Computed values

With hybrid DFT (HSE06), we obtain for the H-decorated V_O near the interface between Al₂O₃ and GaN(0001) (4.8 Å from the Ga-face GaN (0001) interface (interface 1) into the amorphous Al₂O₃) (remark: one site in one model; the passivant doesn't stay bonded at the defect; includes a wider rearrangement of the stack; this method missed its lab check) an ε(+3/+1) − E_VBM, GaN of 2.17 eV.
Calculations on the vapor-phase conversion of Pt(CH₂CHCH₂)₂ and BH₃ into PtH(CH₂CHCH₂) and BH₂CH₂CHCH₂ by exchange of ligands with transition-state theory with Eckart tunneling on ωB97M-V//ωB97X-D3(BJ) (remark: not checked against measurements) yield a log10 k at 100 °C (high-pressure limit, k in cm³ molecule⁻¹ s⁻¹) of -18.5, a log10 k at 200 °C (high-pressure limit, k in cm³ molecule⁻¹ s⁻¹) of -15.9, a log10 k at 300 °C (high-pressure limit, k in cm³ molecule⁻¹ s⁻¹) of -14.5 and a log10 k at 400 °C (high-pressure limit, k in cm³ molecule⁻¹ s⁻¹) of -14.1.
Calculations on interstitial Cu at the 1/2⟨110⟩ 60° dislocation in Cu (Fm-3m) (Burgers vector 1/2⟨110⟩, line along ⟨110⟩, glide plane (111), one defect per 7.6 Å of line) with r2SCAN on PBEsol geometries (remark: this method missed its lab check; may not be converged with the cell's size) yield a binding energy to the dislocation (positive = attractive) of 1.95 eV.
With r2SCAN+rVV10, we obtain for the band of the O-H stretch of weakly hydrogen-bonded OH bonded to Si (the lower in wavenumber of 2 such; one mode per cell) at the reacting site after the step Sn-O-H* + HfCl4 → Sn-O-HfCl3* + HCl (earlier: SnCl4 binds at O-H and loses Cl as HCl, then H2O replaces the grafted group's Cl with OH, releasing HCl (three times)) on SiO₂(101) (α-cristobalite, 4.9 single silanols/nm²) (1.6 nm² supercell) (remark: not checked against measurements; the product may have lower forms) an infrared intensity I_⊥ (per cell, field perpendicular to the surface plane) of 180 km/mol.
Calculations on the ligand transfer F* + BF2Cl → Cl* + BF3, which hands Cl to a top Hf atom (originally bonded to 6 F) on (100) HfF₄ surface (surface unit cell of 1.52 nm²) with HSE06-D3(BJ)//r2SCAN+rVV10 (remark: r2SCAN+rVV10 missed its lab check on barriers) yield a forward activation barrier starting from the adsorbed reactant of 0.03 eV, a transition state energy with respect to the separated reactants of -0.58 eV and a backward barrier from the adsorbed product state of 0.00 eV.
Calculations on a Ga atom (bonded to 6 O; to 5 O without the defect; 3.89 Å from the defect) at an O vacancy holding one H (charge -1; as H on metal; the missing O was bonded to 2 In and 2 Ga; nearest metals Ga at 1.8 Å, In at 2.4 Å, Ga at 2.5 Å, In at 3.1 Å and In at 3.3 Å) in In-Ga-Zn oxide (amorphous, 2:3:1 metal atomic ratio) with LAK on r2SCAN geometries (remark: such values missed their lab check; a learned potential made the glass; it may ionize in a larger cell; metals trap two of the electrons, and in HSE06 such forms are almost never as stable as charge +1) yield a C_Q (e²qQ/h) of ⁷¹Ga of 10.9 MHz.
With TASK, we obtain for In-site Fe with added H close to the a-HfO₂/a-In₂O₃ interface (3.0 Å into the a-In₂O₃ from interface 1) (remark: one site in one model; shallow levels aren't counted; includes a wider rearrangement of the stack; a more oxidized form may be more stable) a stable charge state at the a-In₂O₃ VBM of 4 e and a stable charge state with the Fermi level at the conduction band minimum of a-In₂O₃ of 1 e.
With B3LYP-D4/C-PCM, we obtain for the third transition state in the aqueous cleavage of the Ge-Ge bond of Ge(GeH3)(OH)2-GeH3 (a cluster model of germanium) by F⁻ (4 further explicit waters, etchant at 1 mol/L, associative path; at this point: H transfer) a length of the Ge–Ge bond to the leaving group of 4.130 Å and an imaginary-mode frequency ν_i (magnitude) of 1409 1/cm.
Calculations on the reaction 1/2 [CoCl2]2(g) + 5/3 SiH3N(CH3)2(g) → CoSi(s) + 2/3 SiCl3N(CH3)2(g) + CH3NCH2(g) + 3 H2(g) with optB88-vdW//rev-vdW-DF2 (remark: this method missed its lab check, putting depositions too far uphill) yield a ΔE_el for the reaction of -2.08 eV, a Gibbs free energy of reaction at 200 °C and 1 bar partial pressure of each gas of -3.45 eV, a Gibbs free energy of reaction at 300 °C and 1 bar partial pressure of each gas of -3.68 eV and a Gibbs free energy of reaction at 400 °C and 1 bar partial pressure of each gas of -3.92 eV.
With HSE06 on r2SCAN geometries, we obtain for an O atom (bonded to 2 In and 1 Ga at 1.82 to 2.17 Å) in a-In-Ga-O (cation ratio In:Ga = 2:1) (quenched, defect-free, sample ID 3) (remark: such values missed their lab check; a learned potential made the glass) a ¹⁷O quadrupole coupling C_Q (eQV_zz/h) of 4.80 MHz.
Calculations on Cd on Ga's site in β-Ga2O3 (C2/m) (octahedral Ga site, charge -1, no free-carrier scattering, 1e20 defects/cm³, averaged over directions) with PBEsol (partly with r2SCAN force constants) + T-matrix and Boltzmann transport (remark: the same calculation in r2SCAN missed its lab check on dopants that give free carriers; the defect's scattering is probably a little low) yield a 200 K lattice thermal conductivity of 21.2 W/(m K), a 400 K lattice thermal conductivity of 10.5 W/(m K) and a 600 K lattice thermal conductivity of 7.11 W/(m K).
Calculations on interstitial Ti in GaAs (charge +1, spin 3/2, about Td symmetry, nucleus: Ga with 4 As at 2.39 to 2.53 Å and 1 Ti at 2.63 Å, 2.63 Å from the atom with the most spin, mean of 4 alike) with r2SCAN on HSE06 geometries (remark: the isotropic part lacks core polarization; in a test radical the isotropic part was over 25% off the all-electron value) yield a ⁶⁹Ga isotropic hyperfine coupling of 9.74 MHz and a Ga-69 dipolar hyperfine constant A_dip (A∥ = A_iso + 2A_dip) of 5.14 MHz.
With optB88-vdW on rev-vdW-DF2 geometries, we obtain for an ordered monolayer of the sulfonic acid C8H18O3S (R-SO3H → RSO3* + H*, R = octyl, H* on a surface anion) on bare tetragonal SrTiO3(001), SrO-ended (grafting density 2.2 molecules/nm², 2 per simulation cell) (remark: not checked against measurements) a SAM formation energy per molecule vs the unfunctionalized surface and gas-phase precursor (negative if exothermic) of -3.88 eV.
Calculations on Mg-doped AlSb (F-43m, 2.7×10²⁰ cm⁻³, 1.56% of Al sites substituted) (non-SOC calculation, ordered array of charge-neutral dopants, undoped r2SCAN+rVV10 cell parameters) with DFT (r2SCAN) (remark: not checked against measurements) yield a Fermi level position below the valence band maximum of the undoped host at the same hole concentration with a jellium background of 0.110 eV.
With DFT (r2SCAN), we obtain for Si diffusing by the vacancy mechanism in Mo₃Al (Pm3̄n) (starting from an Si_Mo–V_Mo pair, whose minimum-energy arrangement puts Si on the Al sublattice) (remark: this method missed its lab check; an upper bound) an E_a for diffusion at constant c_v of 1.58 eV.
With LAK on r2SCAN geometries, we obtain for an In atom (bonded to 4 O; to 5 O without the defect; 2.35 Å from the defect) at an O vacancy (charge +2; the missing O was bonded to 3 In and 1 Zn; nearest metals In at 2.3 Å, In at 2.4 Å, In at 2.7 Å, Zn at 2.8 Å and Zn at 3.2 Å) in a-In-Zn-O (cation ratio In:Zn = 1:5) (remark: such values missed their lab check, which had only other elements; a learned potential made the glass) a C_Q(¹¹⁵In) of -181 MHz.
Calculations on Pb incorporated on the Si sublattice in beta-Si₃N₄ (charge state 0, orientational average) with PBEsol (partly with r2SCAN force constants) + T-matrix and Boltzmann transport (remark: the same calculation in r2SCAN missed its lab check; rough, as it's largely extrapolated to long waves; this method makes the pure crystal's conductivity far too high) yield a lattice thermal conductivity (LTC) with 1 × 10^21 defects/cm^3 at T = 300 K of 12.5 W/(m K).
Calculations on Lu on Hf's site next to W on Hf's site in monoclinic HfO2 (P21/c) (charge -1, spin 1, about C1 symmetry, nucleus: W with 7 O at 1.99 to 2.19 Å, part of the defect and with the most spin) with hybrid DFT (HSE06) (remark: transition-metal guests' couplings missed their lab check; the orbital term is left out, and may be large; the isotropic part lacks core polarization; in a test radical the isotropic part was over 25% off the all-electron value) yield an anisotropic ¹⁸³W hyperfine coupling constant b (A∥ = a + 2b) of 10.0 MHz.
Calculations on N₂H₄* → NH₂NH* + H* on Ru(0001) at a DMBD precoverage of 1.3 nm⁻² (1.59 nm² cell, dmbd: 2,3-dimethylbutadiene) with r2SCAN+rVV10//rev-vdW-DF2 (remark: the same calculation in rev-vdW-DF2 missed its lab check on clean surfaces' barriers) yield an activation energy from the adsorbed reactant of 0.93 eV and a reverse reaction barrier with respect to separately adsorbed products of 1.71 eV.
With r2SCAN+rVV10, we obtain for the reaction PH2C(CH3)3(g) → PHC(CH3)3* + H* (dissociative adsorption; PHC(CH3)3 goes to the Ga atom and H to the P atom) at two bonded surface atoms (bare Ga and bare P) on adsorbate-free GaP(110) (1.25 nm² surface cell) (remark: this method missed its lab check on barriers) an E(TS) − E(adsorbed reactants) of 1.33 eV, a TS energy relative to isolated reactants of 0.03 eV and a reverse barrier of 0.96 eV.
With CCSD(T)//ωB97X-D3(BJ), we obtain for dissociative ionization of gaseous NbF₅(OH₂) into NbF₄(OH₂) + F⁺ + 2 e⁻ by electron impact (remark: not checked against measurements) a thermochemical threshold E_th(0 K) of 22.75 eV.
Calculations on one F atom on free-standing pristine monolayer 1H-WSe2 with transition-state theory on HSE06-D3(BJ) on r2SCAN+rVV10 geometries (remark: not checked against measurements; the atom probably desorbs more easily than it passes; rough, by a factor of ten or more; no tunnelling) yield a log_10[k(25 °C)/s⁻¹] for crossing the sheet-penetration barrier from the site where it lands of -41.7 and a log_10[k(400 °C)/s⁻¹] for crossing the sheet-penetration barrier from the site where it lands of -12.0.
Calculations on the surface reaction Ti(CH₃)Cl₃* + AlH₃* ⟶ Ti(CH₃)Cl₂* + AlH₃Cl* on the Al-terminated Al₃Ti(110) slab with optB88-vdW//rev-vdW-DF2 (remark: the same calculation in rev-vdW-DF2 missed its lab check) yield an E_act vs. separately adsorbed reactants of 0.69 eV.
With PBE0-D3(BJ)//ωB97X-D3(BJ), we obtain for the reactant complex of the gas-phase abstraction Rh(EtCp)(cod) + CH3 → Rh(cyclo[C(CH2CH2)CHCHCHCH])(cod) + CH4 (doublet; cod: 1,5-cyclooctadiene) (remark: not checked against measurements) a relative enthalpy ΔH at 298 K (isolated reactants taken as zero) of -4.1 kJ/mol.
With DFT (r2SCAN), we obtain for the bound B–vacancy pair, with the vacancy on the Al site, in Ti₂AlN (P6₃/mmc) (B coordination: 6 Al + 6 Ti) a QTAIM atomic charge q(B) of -1.60 e and a B Bader volume of 19.5 Å^3.
With hybrid DFT (HSE06), we obtain for interstitial Ru in orthorhombic PbZrO₃ a shortest Ru–O bond length, q = -2 of 2.12 Å and a shortest Ru–O bond length, q = -4 of 2.12 Å.
With r2SCAN-D4/SMD//B3LYP-D4, we obtain for the aqueous cleavage of the Si-Cl bond of Si(SiH3)3-Cl (a cluster model of silicon after a halogen's etch) by HO2⁻ (keeping its O-O bond) (extra explicit waters: 3, etchant: 1 M, mechanism: associative) (remark: this method missed its lab check; no saddle was found, so a constrained structure stands in for it; in ωB97M-V/SMD it lies below a neighboring minimum, so is no barrier from that side) a free energy of the second transition state (Si–Cl bond breaking) relative to the isolated reactants at 25 °C of -51.7 kJ/mol.
With DFT (r2SCAN), we obtain for an added Ta atom in IrSi (Pnma) (having taken the site of one Ir, which it pushed off) a QTAIM atomic charge q(Ta) of 1.68 e, a local magnetic moment on Ta of 0 Bohr magnetons, an Ω_rel of 25.5 Å^3, a d_min(Ta-Ir) of 2.61 Å and a d_min(Ta-Si) of 2.65 Å.
Calculations on the reaction Mg-O + H2 → Mg-H + H-O of one molecule with one Mg-O bond in amorphous phase of MgSiO₃ (for one 2.01 Å bond chosen for a low-energy transition state, attacked Mg bonded to 4 O, leaving O bonded to 1 Si and 3 Mg at 88°, 91° and 122° to that bond) with transition-state theory on r2SCAN+rVV10 (remark: not checked against measurements; a learned potential made the glass; other bonds change too; the search is unsure in glasses with a metal; rough, as the saddle's unstable mode wasn't resolved; includes a lasting rearrangement of the glass; a higher saddle may lie on the way; no tunnelling or back reaction) yield a reaction rate per bond at 400 °C in equilibrium with a gas reservoir at 1 bar (log10 of the value in s⁻¹) of -3.7 and a reaction rate per bond at 900 °C in equilibrium with a gas reservoir at 1 bar (log10 of the value in s⁻¹) of 0.6.
Calculations on thermal ALD of Ir on Ir(100) from Ir(cod)Cp, then O2, then H2 (doses: 10 Pa for 2 s then 100 Pa for 10 s then 100 Pa for 10 s, with 5 s purges, cod: 1,5-cyclooctadiene) with a mean-field microkinetic model on r2SCAN+rVV10//rev-vdW-DF2 (worse than guessing on published processes) (remark: this model missed its lab check; the model has no sink for the precursor's carbon, so any that stays limits growth; self-limited growth) yield a net growth per cycle of iridium at a deposition temperature of 300 °C of 1.7 atoms/nm² and a net growth per cycle of iridium at a deposition temperature of 400 °C of 1.7 atoms/nm².
With DFT (r2SCAN), we obtain for an O atom (bonded to 2 Ga and 1 Zn; 3.43 Å from the defect) at interstitial H (charge +1; as a hydroxyl; nearest metals Ga at 2.5 Å, In at 2.5 Å, Ga at 2.8 Å, Zn at 2.9 Å and In at 2.9 Å) in In-Ga-Zn oxide (amorphous, 2:1:3 metal atomic ratio) (remark: not checked against measurements; a learned potential made the glass; without the cell's charged background, about 0.2 eV higher per unit of positive charge; with the core hole its sign may differ) an initial-state O 1s core-level binding energy shift relative to the O average in the defect-free film of -0.13 eV and a defect-induced initial-state shift in the O 1s binding energy of the same atom of 0.12 eV.
With PBEsol on HSE06 geometries, we obtain for Ga on Hf's site next to a vacancy of O in HfZrO4 (Pc) (polar orthorhombic phase, Hf and Zr in alternate (001) planes, charge +2, spin 1/2, on the O site with 2 Hf and 1 Zr at a mean 2.11 Å, about C1 symmetry, nucleus: O with 1 Ga at 1.93 Å and 2 Zr at 2.12 to 2.25 Å, 2.64 Å from the atom with the most spin) a Fermi contact hyperfine coupling a_iso of ¹⁷O of -3.92 MHz, a ¹⁷O dipolar hyperfine coupling T (A∥ = a_iso + 2T) of -10.4 MHz, a ¹⁷O C_Q of -2.63 MHz and a Voronoi atomic spin population ρ of 0.064 electrons.